When ZrTiPd2Cu2Al2 (space group P-4m2) is calculated with DFT (r2SCAN), the near-Fermi-level density of states (DOS, window half-width ≈ 0.2 eV) is 0.436 states/eV per atom.
We ran DFT (r2SCAN) on EuMg₅ (space group P6/mmm, No. 191) and found that its near-Fermi-level density of states (DOS, window half-width ≈ 0.2 eV) is 0.843 states/eV per atom, its spin polarization near the Fermi level is 32.70 % and its maximum site-projected spin moment is 7.044 μB.
When PdAu₃Ga₆ (space group P3m1, No. 156) (at 12 GPa) is calculated with DFT (PBEsol), the near-Fermi-level density of states (DOS, window half-width ≈ 0.2 eV) is 0.276 states/eV per atom.
We ran optB88-vdW on BaIrRh2In4 (space group R-3m) (+3% biaxial strain in the (11-20) plane) and found that its near-Fermi-level density of states (DOS, window half-width ≈ 0.2 eV) is 0.550 states/eV per atom.
We ran mBEEF on Ti₃NP (space group I4/mcm, No. 140) and found that its near-Fermi-level density of states (DOS, window half-width ≈ 0.2 eV) is 0.550 states/eV per atom.
We ran DFT (r2SCAN) on AgCuIn (space group I4/mmm, No. 139) and found that its near-Fermi-level density of states (DOS, window half-width ≈ 0.2 eV) is 0.387 states/eV per atom.
We ran DFT (LDA) on NiAs-type PtSn and found that its near-Fermi-level density of states (DOS, window half-width ≈ 0.2 eV) is 0.385 states/eV per atom and its mean Fermi velocity ⟨vF⟩ is 9.293 10⁵ m/s.
When CuInSb (space group I4mm, No. 107) (on the lattice of AgInSb) is calculated with hybrid DFT (HSE06), the near-Fermi-level density of states (DOS, window half-width ≈ 0.2 eV) is 0.379 states/eV per atom.